Simulation summary

Crystal, Method, Shortest distance across [Å], Interface dipole [eV]
TaS2(0001) [P63/mmc]/SrSiO3(10-1) [C2/c] interface, r2SCAN+rVV10, 1.68, 0.955